First-principles data

| formula | space group | method | remark | energy of mixing ΔE_mix (reference states: InGa5N6 and InAl5N6, both in space group Cm) [meV/atom] |
|---|---|---|---|---|
| InAl4GaN6 | Cm | r2SCAN+D3(BJ) | doubtful: it includes the strain energy of another functional's geometry | -5.797 |